{"formula": "Ba1 N2 Sr1 Zn1", "sg": "I4mm", "xc": "r²SCAN", "in-plane electron effective mass m*ab [mₑ]": 1.3, "electron m* (∥ c) [mₑ]": 0.38}
{"formula": "Br2 V1", "sg": "R-3m", "xc": "r2SCAN+U+rVV10", "in-plane electron effective mass m*ab [mₑ]": 2.4, "electron m* (∥ c) [mₑ]": 2.9}
{"formula": "Ba2 Sb3", "sg": "P2_1/c", "xc": "r2SCAN+rVV10", "electron effective mass at 12° from [10−1] [mₑ]": 0.45, "electron effective mass at 30° from [101] [mₑ]": 0.53, "me* along b [mₑ]": 0.88}
{"formula": "Ca1 Se2 Te2 Y2", "sg": "P2/m", "xc": "r2SCAN+rVV10", "me* along b [mₑ]": 0.33, "electron effective mass at 6° from [101] [mₑ]": 0.34, "electron effective mass at 6° from [10−1] [mₑ]": 0.65}
{"formula": "C6H6AgNO3S", "sg": "P21/c", "xc": "r2SCAN+rVV10", "electron mass 12° off the c-axis [mₑ]": 1.3, "me* along b [mₑ]": 1.7, "electron effective mass m* along a direction tilted 12° from the reciprocal axis a* [mₑ]": 8.3}
{"formula": "Ba2ScHO3", "sg": "P4/nmm", "xc": "r²SCAN", "in-plane electron effective mass m*ab [mₑ]": 0.63, "electron m* (∥ c) [mₑ]": 3.4}
{"formula": "Cs2 Mg1 Np2 Se6", "sg": "C2/m", "xc": "r2SCAN+rVV10", "me* along a [mₑ]": 18, "me* along b [mₑ]": 32}
{"formula": "anti-Ruddlesden–Popper Ca4As2O", "xc": "r²SCAN", "in-plane electron effective mass m*ab [mₑ]": 0.24, "electron m* (∥ c) [mₑ]": 1.1}
{"formula": "F7 La1 Zr1", "sg": "P2_1", "xc": "r²SCAN", "me* along b [mₑ]": 3.7, "me* along a [mₑ]": 5.2, "electron effective mass perpendicular to the ab plane [mₑ]": 43}
{"formula": "Rh(NH3)3Cl3", "sg": "P21/m", "xc": "r2SCAN+rVV10", "electron effective mass m* along a direction tilted 10° from the reciprocal axis a* [mₑ]": 1.8, "me* along b [mₑ]": 3.0, "electron mass 10° off the c-axis [mₑ]": 5.0}
{"formula": "C5H12Cl2N4OZn", "sg": "P-1", "xc": "r2SCAN+rVV10", "electron effective mass at 10° from [011] [mₑ]": 2.4, "electron effective mass me* at 5° from a [mₑ]": 10, "electron effective mass at 14° from [01−1] [mₑ]": 14}
{"formula": "C7H7BrN2O", "sg": "P21", "xc": "r2SCAN+rVV10", "me* along b [mₑ]": 1.7, "me* along a [mₑ]": 2.0, "electron effective mass perpendicular to the ab plane [mₑ]": 47}